{"compound": "orthorhombic Ta5Si3", "space_group": "Fmmm", "system": "substitutional Ge impurity at the Si site (10-fold site), 1/12 substitution", "method": "GGA-PBEsol", "N(E) within ~0.4 eV of EF [states/eV per atom]": 0.347}